{"formula": "Na2MoO2Se2", "sg": "C2/c", "case": "on the lattice of Na2MoO2S2", "xc": "PBEsol", "computed smallest direct gap [eV]": 1.367}
{"formula": "magnesium boron nitride", "sg": "#123", "case": "-1% (001) biaxial strain", "xc": "TPSSh", "computed smallest direct gap [eV]": 1.222}
{"formula": "TlAgS", "sg": "#187", "xc": "PBEsol", "bulk modulus [GPa]": 49}
{"formula": "LaBiAl2O6", "sg": "R3", "xc": "CAM-B3LYP+SOC", "computed band gap [eV]": 6.79}
{"formula": "SnSi2", "sg": "#119", "case": "+2% biaxial strain in (001), no Poisson relaxation", "xc": "B3LYP", "computed band gap [eV]": 1.48}
{"formula": "gallium vanadate", "sg": "#63", "xc": "LC-ωPBE", "computed band gap [eV]": 10.30}
{"formula": "CdPbTeO6", "sg": "#149", "xc": "SevenNet-l3i5 (machine-learned potential)", "elastic constant C44 [GPa]": 24.40, "Poisson's ratio (Hill average)": 0.337, "longitudinal speed of sound in a polycrystal [km/s]": 4.478, "transverse speed of sound in a polycrystal [km/s]": 2.221, "elastic Debye temperature [K]": 306.6}
{"formula": "ordered GaP0.8Sb0.2", "sg": "#119", "xc": "GFN1-xTB (tight binding)", "remark": "without LO-TO splitting", "highest zone-center phonon frequency [cm-1]": 331}